First-principles data

rhombohedral TaMo₃N₄ [R3̄m, #166] / r²SCAN+rVV10 / atomic volume 10.3 Å³ per atom